DFT results

With r2SCAN, we obtain for an O atom (bonded to 3 In; 2.81 Å from the defect) at an O vacancy holding one H (charge +1; as H on metal; the missing O was bonded to 3 In; nearest metals In at 2.0 Å, In at 2.3 Å, In at 2.4 Å, In at 3.1 Å and In at 3.6 Å) in a-In–Ga–Zn–O with cation ratio In:Ga:Zn = 10:1:1 (remark: such values missed their lab check; a learned potential made the glass) a ¹⁷O quadrupole coupling constant (C_Q) of 4.23 MHz and an asymmetry parameter of the nuclear quadrupole interaction of 0.44.